DFT results

## AlHf<sub>4</sub>N<sub>3</sub> (P6<sub>3</sub>/mmc)
SevenNet-l3i5 (machine-learned potential) results
C44: 74.58 GPa

## Mg<sub>6</sub>As<sub>2</sub>BiSb (Ama2)
SevenNet-l3i5 (machine-learned potential) results
average volume per atom: 27 Å3/atom

## Ti<sub>2</sub>Hf<sub>2</sub>S<sub>4</sub>TeSe<sub>3</sub>, sheet, +1.5% uniaxial strain along the shortest lattice vector, other dimensions fixed
DFT (LDA) results
remark: doubtful: the gap is so narrow that the bands may be crossed or inverted
calculated minimum vertical band gap: 0.082 eV

## Sn<sub>3</sub>Ag<sub>2</sub>Au<sub>3</sub>Ni<sub>4</sub> (P-3m1)
DFT-PBEsol results
ρ<sub>calc</sub>: 12.38 g/cm^3
average nearest-neighbor distance ⟨d<sub>NN</sub>⟩: 2.622 Å
lattice constant a: 4.423 Å
length of lattice vector c: 11.06 Å
mean first-shell distance ⟨R⟩ for the Ni site: 2.802 Å

## SnSi<sub>3</sub>Ge<sub>4</sub> (P-43m), (001) biaxial strain, ε = +1%
MACE-MPA-0 (machine-learned potential) results
lowest Γ-point phonon frequency excluding acoustic modes (imaginary reported as negative): 79.41 cm⁻¹

## Cs2LiSbI6 (Fm-3m), at 3 GPa
DFT-r2SCAN results
remark: without LO-TO splitting
highest-frequency Γ mode without LO–TO splitting: 253 cm⁻¹

## GaYPbO<sub>4</sub> (I4mm)
MACE-MPA-0+D3(BJ) (machine-learned potential) results
average volume per atom: 13 Å3/atom

## ScTlTe<sub>2</sub> (R-3m)
PET-OMat-S (machine-learned potential) results
lowest Γ-point phonon frequency excluding acoustic modes (imaginary reported as negative): 42.97 cm⁻¹

## Rb3Cl2Br (P-6m2), +2.4% uniaxial strain along [0001]
DFT-PBE results
lattice constant a: 4.640 Å
length of lattice vector c: 12.82 Å
ρ<sub>calc</sub>: 2.830 g/cm^3
average nearest-neighbor distance ⟨d<sub>NN</sub>⟩: 3.406 Å
minimum first-shell coordination distance d<sub>min</sub> of Br: 3.487 Å
maximum first-shell Br–neighbour separation r<sub>max</sub>: 3.487 Å

## GeSi<sub>7</sub> (Pm)
GFN1-xTB (tight binding) results
average volume per atom: 22 Å3/atom

## WIrO<sub>5</sub> (Amm2), uniaxial strain ε = +2% along [010]
DFT-PBEsol results
average volume per atom: 13 Å3/atom

## hexagonal antiperovskite Ba<sub>3</sub>NaN, shear strain of +3% between the [0001] and [1-100] directions
DFT-r2SCAN results
density of states within about 0.2 eV of the Fermi energy: 0.676 states/eV per atom
total energy per atom referenced to zero strain: 0.087 meV atom⁻¹
tangential stress: 0.033 GPa

## Ba4PdO6 (R-3c), +0.8% biaxial strain in the (10-10) plane
DFT-r2SCAN results
length of lattice vector c: 12.81 Å
ρ<sub>calc</sub>: 6.452 g/cm^3
average nearest-neighbor distance ⟨d<sub>NN</sub>⟩: 2.314 Å
minimum first-shell coordination distance d<sub>min</sub> of Ba: 2.623 Å
maximum first-shell Ba–neighbour separation r<sub>max</sub>: 2.924 Å
lattice strain perpendicular to the (10-10) planes: -0.660 %

## PdTiGe (P-62m)
DFT-PBEsol results
density of states within about 0.2 eV of the Fermi energy: 0.494 states/eV per atom

## PbCsI<sub>2</sub>Br (P4/mmm), under 4 GPa
HSE06@PBE results
calculated bandgap: 0.8 eV

## ZnCdS<sub>2</sub> (P3m1)
DFT-PBEsol results
calculated bandgap: 1.3 eV